Compound; Space group; Case; Functional; Electron affinity (EA) [eV]
SnGe3(11-20) surface; R3m; H-terminated 10.6 Å slab; r²SCAN; 3.92
SnSi2(100) surface; I41/amd; H-terminated 6.1 Å slab; WC; 3.67
wurtzite MgSe; P63mc; (11-20) surface, 8.4 Å film; HSE06@PBE; 3.18
SnPtS4; P2/m; nanosheet, thickness of 3 layers; LDA; 5.20